HSE predicts that MnGe2O6 (C2/c) has a calculated band gap of 3.31 eV.
r²SCAN gives BiGa4Au3Ca2 (P-4m2) a main component Vzz of the EFG tensor at Ca of 1.72 ×10²¹ V/m², a η of the EFG at Ca of 0.30, a magnitude of CQ(Ca) of 1.70 MHz, a maximum calcium nuclear quadrupole resonance (NQR) frequency of 0.360 MHz, a main component Vzz of the EFG tensor at Bi of -40.7 ×10²¹ V/m² and a η of the EFG at Bi of 0.00.